formula  space group  system  functional  remark  result
TiAl2SrO6  No. 155  -  mBJ  -  hole mass (harmonic mean over directions) 1.541 m_e
C10H6Tl2F4N4  No. 12  -  PBEsol+D3  doubtful  hole mass (harmonic mean over directions) 3.031 m_e
ZnSiN2  No. 160  -  PBEsol  -  hole mass (harmonic mean over directions) 0.563 m_e; shear modulus (Hill average) 93.66 GPa; Young's modulus (Hill average) 240.5 GPa; elastic constant C11 335.4 GPa; elastic constant C12 122.4 GPa
LaSrPSe  No. 160  -  PBEsol  -  hole mass (harmonic mean over directions) 0.579 m_e; shear modulus (Hill average) 35.68 GPa; Young's modulus (Hill average) 88.78 GPa; elastic constant C11 106.3 GPa; elastic constant C12 31.17 GPa
C9H7N3OTe  No. 2  -  r2SCAN+D3(BJ)  -  hole mass (harmonic mean over directions) 2.123 m_e
BaGeTeO6  No. 188  -  mBJ  -  hole mass (harmonic mean over directions) 1.998 m_e
Mg2Pb4Se5Te  No. 164  -  PBEsol  doubtful: the gap is so narrow that the bands may be inverted  hole mass (harmonic mean over directions) 0.122 m_e
Ta2LiNaS4  No. 164  -  r2SCAN  -  hole mass (harmonic mean over directions) 0.574 m_e; shear modulus (Hill average) 61.37 GPa; Young's modulus (Hill average) 149.9 GPa; elastic constant C11 204.4 GPa; elastic constant C12 54.63 GPa
alpha-Zn3P2  No. 137  +2.4% uniaxial deformation along [001], cell otherwise fixed  PBEsol  doubtful: the gap is so narrow that the bands may be inverted  hole mass (harmonic mean over directions) 0.193 m_e
As2SeTe2  No. 166  -  optB88-vdW  doubtful  hole mass (harmonic mean over directions) 0.255 m_e
SnSi4O9  No. 5  -  r2SCAN  -  hole mass (harmonic mean over directions) 2.974 m_e; shear modulus (Hill average) 72.09 GPa; Young's modulus (Hill average) 182.5 GPa; Poisson's ratio (Hill average) 0.266; longitudinal speed of sound in a polycrystal 7.529 km/s
HgZn5Te6  P3m1  -  PBEsol  -  hole mass (harmonic mean over directions) 0.177 m_e
SnSeO5  No. 15  -  r2SCAN  doubtful  hole mass (harmonic mean over directions) 3.071 m_e
ordered Si0.5Ge0.5S2  No. 82  -1% isotropic strain within the (100) plane  LDA  doubtful  hole mass (harmonic mean over directions) 1.133 m_e
GaInRb2As2O  No. 8  -  PBEsol  doubtful  hole mass (harmonic mean over directions) 0.324 m_e
C3HClTe3  No. 14  4 GPa  r2SCAN+rVV10+SOC  -  hole mass (harmonic mean over directions) 1.257 m_e
TiMn2ZnO6  No. 146  -  HSE06  -  hole mass (harmonic mean over directions) 3.075 m_e; largest spin moment on one atom 4.320 μB
Mg2PbO3  No. 71  -  TM  -  hole mass (harmonic mean over directions) 0.452 m_e
AlBi2S4I  No. 12  -  PBEsol  doubtful  hole mass (harmonic mean over directions) 0.887 m_e
TaRbP2O8  No. 12  -  r2SCAN  doubtful  hole mass (harmonic mean over directions) 3.584 m_e
Kr  No. 194  -  r2SCAN+D3(BJ)  -  hole mass (harmonic mean over directions) 2.124 m_e
chalcopyrite CdSiAs2  No. 122  -2.25% isotropic strain within the (100) plane  r2SCAN  -  hole mass (harmonic mean over directions) 0.170 m_e; energy relative to the unstrained cell 8.202 meV/atom; mean in-plane stress, positive in tension -2.401 GPa
GaAl3P4S12Se4  No. 1  -  r2SCAN  -  hole mass (harmonic mean over directions) 0.951 m_e; median energy of the optical transitions 6.356 eV
WMoLu2N6  No. 146  -  r2SCAN+rVV10  doubtful  hole mass (harmonic mean over directions) 0.931 m_e